Calculated properties

Crystal & Space group & System & Functional & Remark & Result \\
\hline
clean (111) facet of Cu$_{2}$O & - & ordered monolayer of the phosphonic acid C10H6F17O3P (R-PO(OH)2 → RPO3H* + H*, R = 1H,1H,2H,2H-perfluorodecyl, H* on a surface anion), 2.15 molecules per nm², 2 per cell & BEEF-vdW on rev-vdW-DF2 geometries & this kind of calculation missed its lab check; such changes were mostly too negative; a non-stoichiometric surface may be more stable; a proton has passed between the heads, so the equation gives their average form; includes a rearrangement of the surface & work function shift relative to the uncoated surface, from the vacuum potential step in the absence of band bending 0.32 eV \\
gaseous Zn(OSiH3) & - & name: (siloxo)zinc & ωB97M-V//ωB97X-D3(BJ) & - & Zn 4s character of the added electron's orbital in the geometry-optimised anion 76 %; O 2p character of the added electron's orbital in the geometry-optimised anion 11 %; fraction of the relaxed anion's excess-electron orbital outside the occupied free-atom shells 7 %; root-mean-square orbital radius r$_{rms}$ of the excess electron (relaxed anion) 2.0 Å \\
a-InGaO (In:Ga = 1:2) & - & In atom (bonded to 5 O; 3.52 Å from the defect) at an O vacancy holding one H (charge -1; as H on metal; the missing O was bonded to 4 In; nearest metals In at 2.0 Å, In at 2.1 Å, In at 2.2 Å, In at 2.8 Å and Ga at 3.3 Å) & DFT (r2SCAN) & not checked against measurements; a learned potential made the glass; metals trap two of the electrons, and in HSE06 such forms are almost never as stable as charge +1; without the cell's charged background, about 0.2 eV higher per unit of positive charge; with the core hole its sign may differ & initial-state In 1s core-level binding energy shift relative to the In average in the defect-free film -0.21 eV; ΔE$_{B}$(In 1s, initial state) with respect to the same site in the defect-free cell -0.07 eV \\
interstitial O near the interface of amorphous HfO2 on amorphous InGaZn4O7 & - & 3.1 Å into the amorphous InGaZn4O7 from interface 1, bonded to 1 Ga + 1 In + 2 Zn at charge 0, bonded to 1 Ga + 1 In + 2 Zn at charge -2 & hybrid DFT (HSE06) & one site in one model; this method missed its lab check & isotropic part of the 17O hyperfine tensor at the atom with the largest spin, charge state -1 -65.7 MHz \\
amorphous SiO$_{2}$ surface with an OH density of 4.1 nm⁻² & - & tetrakis(dimethylamido)hafnium adsorbed on a full inhibitor layer of butyl(dimethylamino)dimethylsilane (bound by SiMe2(nBu)(NMe2) + H* → SiC6H15* + C2H7N; 2.1 per nm²), 1.45 nm² cell & transition-state theory on HSE06-D3(BJ)//r²SCAN+rVV10 & not checked against measurements; one patch of a glass that a learned potential made; the slab has a lower form; with estimated vibrations & Arrhenius E$_{des}$ for intact molecular desorption at 250 °C 0.80 eV; lg(k$_{des}$/s⁻¹), molecular desorption, T = 150 °C 9.6; lg(k$_{des}$/s⁻¹), molecular desorption, T = 250 °C 11.4; lg(k$_{des}$/s⁻¹), molecular desorption, T = 350 °C 12.6 \\
monoclinic (P21/c) ZrO2 with Sc on 3.12% of the cation sites and Cl on 1.56% of the anion sites & - & stress-free, one quasi-random Zr31ScO63Cl cell & DFT-LDA & - & orientationally averaged static dielectric constant, clamped cell 19.9; smallest principal static relative permittivity, strain-clamped 16.2; intermediate principal static dielectric constant (strain-clamped) 20.7; highest principal component of the static clamped-strain permittivity 22.6 \\
wurtzite AlN with Sc on 8.33% of the cation sites & - & (0001) film at 0% biaxial strain, one quasi-random Al44Sc4N48 cell & r²SCAN+rVV10 & - & CN_eff(Al) 4.0; d$_{mean}$(Al), bond length 1.894 Å; CN_eff(Sc) 4.0; d$_{mean}$(Sc), bond length 2.055 Å; CN_eff(N) 3.9; d$_{mean}$(N), bond length 1.902 Å \\
RuF4 adsorbed on Al-terminated RuAl(100) precovered with 5.6 CH3 per nm² & - & 1.07 nm² cell & optB88-vdW//rev-vdW-DF2 & the same calculation in rev-vdW-DF2 missed its lab check on clean surfaces; the layer rearranges into a higher form than its reference, and a lower one may exist & adsorption energy E$_{ads}$ (negative = bound) -7.22 eV; coverage-induced change in adsorption energy from the clean surface (positive if weaker) 1.40 eV \\
amorphous In-Zn oxide (In:Zn = 1:3) & - & Zn atom (neighbours O at 1.86, 1.91, 2.05 and 2.06 Å; nearest metal Zn at 2.71 Å; 4.7 Å from the defect) at an O vacancy (charge +1; the missing O was bonded to 4 Zn; nearest metals Zn at 1.7 Å, Zn at 2.0 Å, Zn at 2.4 Å, Zn at 2.5 Å and Zn at 3.4 Å) & HSE06 on r²SCAN geometries & a learned potential made the glass; this form is never the stable one in HSE06 & local s spin magnetization inside the PAW sphere 0.004 electrons; p-projected spin density integrated over the atomic PAW sphere 0.004 electrons; local d spin magnetization in the PAW sphere 0.001 electrons \\
aqueous cleavage of the Si-N bond of Si(NH2)2F-NHSiH3 (a cluster model of silicon nitride) by acetic acid & - & 3 further explicit waters, etchant at 1 mol/L, an alternative to the lowest path found, associative path & LC-ωPBE-D3(BJ)/SMD//B3LYP-D4 & this method missed its lab check; ωB97M-V's Si-N barriers are far below those from measured etch rates & Gibbs energy of activation at 25 °C taken as the largest increase from the reactants or any preceding minimum 52.5 kJ mol⁻¹ \\
cubic Y2O3 & Ia-3 & vacancy of O, charge 0, atom: O with 4 Y at 2.25 to 2.34 Å, 4.6 Å from the defect & DFT (r2SCAN) & leaves out electrons in basins with no nucleus & ground-state Bader charge of O -1.46 e; change in O Bader charge relative to the perfect crystal 0.01 e \\
amorphous Ta2O5 with 4.7 OH per nm² & - & tricarbonyl(trimethylenemethane)ruthenium adsorbed on a full inhibitor layer of acetic acid (bound by AcOH + OH* → C2H3O2* + H2O; 3.9 per nm²), less one molecule per cell,, 1.27 nm² cell & r²SCAN+rVV10 & not checked against measurements; one patch of a glass that a learned potential made; the slab has a lower form & adsorption energy of the intact molecule, negative when bound -1.16 eV \\
gaseous Nb(OMe)2 & - & name: dimethoxoniobium & ωB97X-D3(BJ) & - & Hirshfeld charge of the niobium atom 0.46 e; Hirshfeld charge per OMe ligand -0.23 e; net Hirshfeld spin population at the Nb site 2.95; Hirshfeld spin on each OCH3 ligand 0.02 \\
amorphous Al2O3 with 7.2 OH per nm² & - & reaction O-H* + Ru(chd)(CO)3 → O-Ru(CO)3(chd·H)* (Ru(chd)(CO)3 = tricarbonyl(1,3-cyclohexadiene)ruthenium), 1.11 nm² cell & ωB97M-V//r²SCAN+rVV10 & not checked against measurements; one patch of a glass that a learned potential made; the slab has a lower form & reaction energy from the separated reactants to the adsorbed products 0.04 eV \\
(2×1) Si(100) with one hydrogen atom chemisorbed on each atom of the surface dimers & - & etch step (*Si)2(*SiH)CH + H(g) → (*Si)2CH2 + *SiH• (H• breaking the C-Si dimer bond, from the C side; C in place of the reacting Si atom), 1.18 nm² cell & r²SCAN+rVV10 & its k-points omit Γ, so the gap may be too wide & slab HOMO energy vs. vacuum before the reaction step -5.20 eV; energy of the lowest unoccupied state of the initial slab, referenced to vacuum -3.56 eV; vacuum-referenced energy of the slab's highest occupied state after reaction and desorption of any volatile product -5.07 eV; E$_{LUMO}$ of the reacted slab (E$_{vac}$ = 0, any gas product removed) -3.80 eV \\
gas-phase reaction Al(CH2CHCH2)(N(CH3)2)2 → Al(N(CH3)2) + CH3N(CH3)CH2CHCH2 & - & - & transition-state theory on ωB97M-V//PBE0-D3(BJ) with Lindemann falloff & this method missed its lab check on main-group rates; the saddle lies below the separated products & log10(k$_{uni}$/s⁻¹) at 300 °C, 100 Pa N$_{2}$ buffer gas -4.4 \\
gaseous HfCp⁺ & - & cation of: (cyclopentadienyl)hafnium & ωB97M-V//ωB97X-D3(BJ) & a ground state's spin is unsure; spin-contaminated & 2S+1 (ground state) 1 \\
β-Si$_{3}$N$_{4}$(0001) (surface groups per nm²: 6.0 Si-H, 6.0 NH) & - & reaction aniline → NHPh* + H* (by N-H scission, opening one of the surface's Si-N bonds), 1.50 nm² cell, gas at 10 Pa & transition-state theory on ωB97M-V//r²SCAN+rVV10 & r2SCAN+rVV10 missed its lab check on sticking probabilities; with estimated vibrations & base-10 logarithm of the unimolecular rate constant from the adsorbed state in s⁻¹ at 250 °C -8.1 \\
Pbcn HfO$_{2}$ (010) slab in vacuum (6 cation layers) & - & indexed on a 4.9 × 5.7 × 5.2 Å cell, bare & LDA on r²SCAN+rVV10 geometries & not checked against measurements & surface energy (mean of both faces) 1.62 J/m²; energy with respect to the bulk monoclinic (P21/c) phase 615.6 meV per cation; parent bulk phase energy with the monoclinic (P21/c) bulk set to zero 184.9 meV per cation; magnitude of the vacuum-level step across the film 0.00 eV \\
substitutional Ge on the Ga site in freestanding GaSe monolayer & - & - & hybrid DFT (HSE06) & such sites, shapes and spins missed their lab check & total spin moment, charge state +1 0.0 Bohr magnetons; nearest-neighbor Ge–Se distance in charge state +1 2.42 Å; Bader partial charge on the Ge atom, cell charge +1 0.66 e; total spin moment, charge state 0 1 Bohr magnetons; nearest-neighbor Ge–Se distance in charge state 0 2.48 Å; Bader partial charge on the Ge atom, cell charge 0 0.56 e \\
Ta(110) with a terrace Cl coverage of 3.3 nm⁻² & - & etch step *TaCl3 + *Cl → TaCl4(g) (the Ta is an adatom, and takes Cl from the terrace), 1.23 nm² cell & r²SCAN+rVV10 & a structure isn't fully relaxed; its electronic state is in doubt & ZPE correction to E$_{a}$ -0.01 eV \\
surface reaction CH$_{2}$CHCHCH$_{2}$(ads) + O(ads) → CH$_{2}$CHCCH$_{2}$(ads) + OH(ads) on Mo(110) & - & - & rev-vdW-DF2 & this method missed its lab check & E$_{a}$ relative to separately adsorbed reactants 1.38 eV \\
(110)/(110) interface of body-centered cubic molybdenum and CsCl-type ScAl & - & listed from the bottom up, matched at 9:4 surface cells, strained by up to 0.4%, each crystal's close-packed rows turned from the last one's by 19° & DFT (r2SCAN) & an idealized interface & net charge per unit area of the bottom Mo from Bader analysis -5.1 e/nm²; Bader-partitioned net charge per unit area of the upper ScAl 5.1 e/nm² \\
the reaction CHNH2* → CHNH* + H* on Ni/Si-terminated NiSi(111) & - & - & r²SCAN+rVV10//rev-vdW-DF2 & not checked against measurements & energy change of the surface reaction, each species adsorbed on its own -0.37 eV \\